{"formula": "OH-terminated m-HfO2(001) (7.6 bridging OH nm⁻²)", "case": "surface O atom (bonded to H and 2 Hf, and to Zn of the adsorbate; 0.2 Å above the adsorbate-free surface's top heavy atom) beside the adsorbed product of the step O-H* + ZnEt2 → O-ZnEt* + C2H6, coverage 0.95 per nm²", "xc": "HSE06 ΔSCF on r2SCAN+rVV10 geometries", "remark": "its lab check passed, but had no case like this; the product may have lower forms", "BE(O 1s) relative to E_vac of the surface prior to adsorption (single-line experimental calibration) [eV]": 536.98, "O 1s binding energy shift relative to the substrate peak [eV]": 1.66}
{"formula": "cleavage of chlorine from surface-bound NiCl2, with NiCl and Cl both staying adsorbed, on NiAl(100) terminated by aluminum", "xc": "rev-vdW-DF2", "remark": "this method missed its lab check; it probably has a faster way to split", "activation energy from the adsorbed reactant [eV]": 0.16, "E_a,app (from the gas-phase reactant) [eV]": -5.37}
{"formula": "non-crystalline In-Ga oxide of metal composition In:Ga = 2:1", "case": "In atom (bonded to 6 O; 2.75 Å from the defect) at interstitial H (charge +1; as a hydroxyl; nearest metals In at 2.5 Å, In at 2.7 Å, Ga at 2.7 Å, In at 2.7 Å and In at 2.9 Å)", "xc": "HSE06 on r2SCAN geometries", "remark": "such values missed their lab check, which had only other elements; a learned potential made the glass", "quadrupole coupling constant C_Q of ¹¹⁵In [MHz]": 148}
{"formula": "O vacancy with 2 H atoms added near the interface between HfO2 and GaN(0001)", "case": "0.8 Å into the amorphous HfO2 from interface 1, the Ga face, (0001), of GaN against HfO2", "xc": "HSE06 hybrid DFT", "remark": "one site in one model; the passivant doesn't stay bonded at the defect; this method missed its lab check", "isotropic 177Hf hyperfine parameter at the most spin-polarized atom in charge state +1 [MHz]": 33.1}
{"formula": "β-Si3N4", "case": "Al replacing Si adjacent to an interstitial H atom, net spin 1 μB at charge -1 and 0 μB at charge -2", "xc": "HISS", "remark": "one charge is never the lowest (negative U); it has rearranged away from the named sites; the pair isn't bound at some charges; one vibration describes it poorly; such values missed their lab check", "mean number of phonons emitted (Huang–Rhys factor) on relaxing in charge state -1 from the charge -2 geometry": 40, "1D effective phonon energy ħΩ, charge -1, -1/-2 CCD [meV]": 56, "mean number of phonons emitted (Huang–Rhys factor) on relaxing in charge state -2 from the charge -1 geometry": 16, "1D effective phonon energy ħΩ, charge -2, -1/-2 CCD [meV]": 104, "PL band width W(0 K) for electron capture by the -1 state [eV]": 0.47, "free-to-bound emission linewidth at 0 K (hole capture in charge state -2) [eV]": 0.67}
{"formula": "amorphous HfF4", "case": "reaction Hf* + 4 F* + 4 SiH4(g) → Hf vacancy + HfH4(g) + 4 SiH3F(g) at a top Hf atom (originally bonded to 6 F), 1.39 nm² cell", "xc": "RPBE//r2SCAN+rVV10", "remark": "r2SCAN+rVV10 missed its lab check on which materials etch; one site of one small amorphous model", "overall ΔE per removed atom [eV]": 5.75}
{"formula": "amorphous In2O3", "case": "O atom (bonded to 4 In; 3.82 Å from the defect) at interstitial H (charge -1; as a hydroxyl; nearest metals In at 2.6 Å, In at 2.7 Å, In at 2.7 Å, In at 2.9 Å and In at 2.9 Å)", "xc": "r2SCAN meta-GGA", "remark": "not checked against measurements; a learned potential made the glass; metals trap two of the electrons, and in HSE06 such forms are almost never as stable as charge +1; includes a lasting rearrangement of the glass; without the cell's charged background, about 0.2 eV higher per unit of positive charge; with the core hole its sign may differ", "initial-state chemical shift of the O 1s binding energy from its mean in the defect-free film [eV]": 0.37, "initial-state O 1s core-level binding energy shift relative to the same atom in the defect-free structure [eV]": -0.07}
{"formula": "Zn(C2H5)* + WOF4* → Zn(C2H5)F* + WOF3* on W(110)", "xc": "harmonic transition-state theory on r2SCAN+rVV10//rev-vdW-DF2", "remark": "the same calculation in rev-vdW-DF2 missed its lab check on barriers; a lower path, on which other bonds change too, may exist; only an estimate, as no saddle converged", "lg(k_f/s⁻¹) at 200 °C, site-normalised, unit coverages": 0.9, "lg(k_f/s⁻¹) at 300 °C, site-normalised, unit coverages": 3.0, "lg(k_f/s⁻¹) at 400 °C, site-normalised, unit coverages": 4.5}
{"formula": "HfB2 (hafnium boride)", "sg": "P6/mmm, hexagonal", "case": "vacancy-assisted Mo migration, on Hf's site, paired with a vacancy of Hf", "xc": "RPBE on r2SCAN geometries", "remark": "not checked against measurements; may not be converged with the cell's size", "binding energy of the solute–vacancy pair (positive values mean binding) [eV]": 0.55}
{"formula": "α-quartz SiO2(10-10) with 7.6 vicinal silanols per nm²", "case": "etch step (*O)3Si(OH) + HCl(g) → (*O)2SiCl(OH) + *OH (HCl breaking the Si-O back bond), 1.31 nm² cell", "xc": "HSE06-D3(BJ)//r2SCAN+rVV10 with a CCSD(T) cluster correction", "remark": "r2SCAN+rVV10 missed its lab check on barriers", "E_act (adsorbed reactants → TS) [eV]": 2.37, "barrier height relative to the separated reactants [eV]": 1.98, "activation energy of the reverse reaction [eV]": 0.76}
{"formula": "zinc-blende GaP", "case": "Si replacing Ga adjacent to Te replacing P, charge +1, spin 1/2, about C3v symmetry, nucleus: P with 1 Si at 2.24 Å and 3 Ga at 2.37 to 2.39 Å, 2.24 Å from the atom with the most spin, mean of 3 alike", "xc": "PBEsol on HSE06 geometries", "remark": "this charge is never the stable one; the isotropic part lacks core polarization; in a test radical the isotropic part was over 25% off the all-electron value", "isotropic component of the phosphorus-31 hyperfine tensor [MHz]": 201, "dipolar ³¹P hyperfine coupling T (A∥ = A_iso + 2T) [MHz]": 6.03}
{"formula": "deprotonation of [Bi(C6H5O7)(H2O)4] in water to give [Bi(C6H4O7)(H2O)3]⁻, H2O and H⁺", "case": "ligand, in any protonation state: citrate", "xc": "PBE0-D3(BJ)/SMD//B3LYP-D4 with 12 explicit outer waters", "remark": "the same calculation in ωB97M-V/SMD missed its lab check; the method's mean absolute error on like measurements is 2.2 log units", "negative base-10 logarithm of the acid dissociation constant at 25 °C": 4.6}
{"formula": "rhombohedral LaAlO3", "sg": "R-3c", "case": "Ca on La's site, in its lowest form at each charge", "xc": "HSE06 hybrid DFT", "remark": "not checked against measurements", "(0/+) charge transition level above the VBM [eV]": 0.13}
{"formula": "diffusion of the Ti vacancy along the coherent interface of C54 TiSi2(001) with O-terminated α-quartz SiO2(0001)", "case": "matched at 1:1 surface cells, rotated by 0.1°, SiO2 strained by -2.9% and -3.4%, with a the shortest axis and c the longest", "xc": "r2SCAN meta-GGA", "remark": "this method missed its lab check; an idealized interface", "migration energy barrier in the [110] direction [eV]": 2.72, "in-plane diffusion barrier ⊥ [110] [eV]": 2.72, "lowest activation energy for migration along the boundary minus that in the bulk [eV]": -1.13, "migration barrier in the easiest direction minus the bulk's, plus the segregation energy [eV]": -3.32}
{"formula": "non-crystalline In-Zn oxide of metal composition In:Zn = 1:2", "case": "O atom (neighbours Zn at 1.97 Å (which has 4 O), Zn at 1.98 Å (4 O), Zn at 1.99 Å (5 O), In at 2.20 Å (5 O); 2.56 Å from the defect) at interstitial H (charge -1; as H on metal; nearest metals Zn at 1.8 Å, In at 1.9 Å, In at 2.3 Å, Zn at 2.8 Å and Zn at 3.2 Å)", "xc": "HSE06 ΔSCF on r2SCAN geometries", "remark": "not checked against measurements; a learned potential made the glass; usually not the lowest form at this charge; includes a lasting rearrangement of the glass; without the cell's charged background, about 0.2 eV higher per unit of positive charge", "XPS chemical shift ΔE_b of the O 1s level relative to its mean in the defect-free film [eV]": -0.02}
{"formula": "aqueous-phase Si-N cleavage by HF + HCl in Si(NH2)F2-N(SiH3)2 (SiN cluster model)", "case": "3 further explicit waters, etchant at 1 mol/L, its parts already together, associative path", "xc": "ωB97M-V/C-PCM//B3LYP-D4", "remark": "this method missed its lab check; the change with temperature is unreliable; a structure keeps a stray imaginary mode; probably overstates the barrier, as another protonated group would leave first; ωB97M-V's Si-N barriers are far below those from measured etch rates", "log10 of the per-bond transition state theory rate in s⁻¹ at 80 °C with 1 M preformed etchant complex": 8.2}
{"formula": "CHCHCHC on the θ-CuAl2(101) surface terminated by Al and Cu", "xc": "rev-vdW-DF2", "remark": "this method missed its lab check", "energy of formation from CH4(g) and H2(g) [eV]": 5.41}
{"formula": "ZnO:Mo (P6₃mc) with [Mo] = 5.9×10²⁰ cm⁻³ (1.39% of Zn sites)", "case": "periodic array of neutral dopants, at the undoped r2SCAN lattice, site symmetry 3m, no spin-orbit coupling", "xc": "LAK on r2SCAN geometries", "remark": "not checked against measurements", "ΔE_V on doping (host-core aligned) [eV]": -0.010, "Bloch spectral weight of the VB edge [%]": 90, "Mo character of the VBM [%]": 0.1, "VBM exchange splitting ΔE_ex (minority − majority) [eV]": 0.002, "change in CBM energy due to doping, with the host atom cores as reference [eV]": -0.018, "CBM spectral weight [%]": 98}
{"formula": "SiH3CH3(ad) → SiH2CH3(ad) + H(ad) on RuSi(110) (CsCl prototype, Ru/Si-terminated) with CO precoverage 6.2 nm⁻²", "case": "0.97 nm² cell", "xc": "r2SCAN+rVV10//rev-vdW-DF2", "remark": "not checked against measurements; it may split as it lands", "reaction energy with each species adsorbed separately [eV]": -0.36}
{"formula": "reaction Ti(NH2)CpCl3* → Ti(HCl)Cp(NH)Cl2* on N/Ti-terminated TiN(100)", "xc": "harmonic transition-state theory on rev-vdW-DF2", "remark": "this method missed its lab check on barriers; a bond is so stretched that an adsorbate may be little more than its pieces; no saddle, and the path may rise further", "lg(k_rev/s⁻¹) at 300 °C": 6.8}
{"formula": "dissociation of adsorbed CH3CH2OH into adsorbed CH3CH2O and H on PF3-precovered Mo(110) (3.6 PF3 per nm²)", "case": "1.12 nm² cell", "xc": "r2SCAN+rVV10//rev-vdW-DF2", "remark": "not checked against measurements", "reaction energy with each species adsorbed separately [eV]": -1.60}
{"formula": "bare Ti(0001) facet", "case": "reaction SiH2Cl2 → SiH2Cl* + Cl* (dissociative adsorption), 1.19 nm² cell", "xc": "RPBE//r2SCAN+rVV10", "remark": "not checked against measurements; its electronic state is in doubt; other bonds change too; r2SCAN+rVV10's magnetism here may be an artefact", "reaction energy ΔE, separated reactants → product [eV]": -4.30}
{"formula": "gaseous FeF2(CO)2", "case": "name: dicarbonyldifluoroiron", "xc": "CCSD(T)//ωB97X-D3(BJ)", "remark": "not checked against measurements", "VIE [eV]": 9.23, "vertical electron affinity EA_v [eV]": 0.42}
{"formula": "zinc-blende SiGe", "sg": "F-43m", "case": "Mn on Si's site, an ordered alloy, charge -1, spin 2, about Cs symmetry, nucleus: Mn with 4 Ge at 2.46 to 2.52 Å, part of the defect and with the most spin", "xc": "r2SCAN on HSE06 geometries", "remark": "not checked against measurements; may be spin-contaminated", "⁵⁵Mn quadrupole coupling constant C_Q [MHz]": 54.8}
{"formula": "ZrN", "sg": "Fm-3m", "case": "Sc on Zr's site", "xc": "RPBE on r2SCAN geometries", "remark": "not checked against measurements", "heat of solution of scandium (references: bulk Sc and bulk Zr) [eV]": -0.54}
{"formula": "SiC", "sg": "P63mc, hexagonal", "case": "As replacing Si at an edge-type threading dislocation with an a-type Burgers vector, 4H polytype, Burgers vector 1/3⟨11-20⟩, line along [0001], glide plane (1-100), lowest core structure found, one defect per 10.1 Å of line", "xc": "r2SCAN meta-GGA", "d_min(As–X) in bulk, X = any neighboring atom, charge state +1 [Å]": 1.92, "q_Löwdin(As), bulk, defect charge +1 [e]": 1.20}
{"formula": "SiBr3I* → SiBr3* + I* on the Mo/Si-terminated (110) surface of tetragonal MoSi2", "xc": "RPBE//rev-vdW-DF2", "remark": "the barrier may be too low, as DFT didn't follow the whole path", "activation energy from the adsorbed reactant [eV]": 0.29, "E_a,app (from the gas-phase reactant) [eV]": -0.86}
{"formula": "non-crystalline In-Ga oxide of metal composition In:Ga = 3:1", "case": "In atom (bonded to 6 O at 2.10 to 2.32 Å), defect-free, quenched sample 8", "xc": "HSE06 on r2SCAN geometries", "remark": "such values missed their lab check, which had only other elements; a learned potential made the glass", "quadrupole coupling constant C_Q of ¹¹⁵In [MHz]": 192}
{"formula": "non-crystalline Ga-Zn oxide of metal composition Ga:Zn = 1:1", "case": "O atom (bonded to 2 Ga and 1 Zn; 3.46 Å from the defect) at interstitial H (charge +1; as a hydroxyl; nearest metals Zn at 2.2 Å, Zn at 2.5 Å, Ga at 2.7 Å, Zn at 2.7 Å and Ga at 2.8 Å)", "xc": "r2SCAN meta-GGA", "remark": "not checked against measurements; a learned potential made the glass; includes a lasting rearrangement of the glass; without the cell's charged background, about 0.2 eV higher per unit of positive charge; with the core hole its sign may differ", "initial-state chemical shift of the O 1s binding energy from its mean in the defect-free film [eV]": 0.25, "initial-state O 1s core-level binding energy shift relative to the same atom in the defect-free structure [eV]": 0.04}
{"formula": "elementary step Al(N(CH3)2)3(a) + CuI(a) → Al(N(CH3)2)3I(a) + Cu(a) on Al/Cu-terminated η2-CuAl (001) (axes b < c < a)", "xc": "harmonic transition-state theory on RPBE//rev-vdW-DF2", "remark": "the barrier may be too low, as DFT didn't follow the whole path", "lg(k_f/s⁻¹) at 200 °C, site-normalised, unit coverages": -2.6, "lg(k_f/s⁻¹) at 300 °C, site-normalised, unit coverages": -0.1, "lg(k_f/s⁻¹) at 400 °C, site-normalised, unit coverages": 1.7, "log10 of the site-normalized backward rate constant in s⁻¹ at unit coverages, 300 °C": 9.3}
{"formula": "elementary step NbF5* → NbF4* + F* on the F-precovered (13.7 per nm²) Si-terminated NbSi2(10-12) surface", "case": "1.53 nm² cell", "xc": "r2SCAN+rVV10//rev-vdW-DF2", "remark": "the same calculation in rev-vdW-DF2 missed its lab check on clean surfaces' barriers; the surface itself rearranges; the layer rearranges into a higher form than its reference, and a lower one may exist; may include a further rebuilding of the surface; no saddle, and the path may rise further", "maximum energy along the proposed reaction path, relative to the gas-phase reactant [eV]": 1.64}
{"formula": "amorphous In-Ga-Zn oxide (In:Ga:Zn = 2:3:1)", "case": "Ga atom (with a share of the trapped electrons; neighbours O at 1.88, 1.89, 2.12 and 2.14 Å; nearest metal In at 2.71 Å; 1.95 Å from the defect) at an O vacancy (charge 0; the missing O was bonded to 2 In and 2 Ga; nearest metals In at 1.9 Å, Ga at 1.9 Å, Ga at 2.4 Å, In at 2.4 Å and In at 3.6 Å)", "xc": "LAK ΔSCF on r2SCAN geometries", "remark": "not checked against measurements; a learned potential made the glass", "XPS chemical shift ΔE_b of the Ga 2p level relative to its mean in the defect-free film [eV]": -0.30}